[r2SCAN+rVV10] Cs2H in P-3m1: average volume per atom = 52.3 Å^3/atom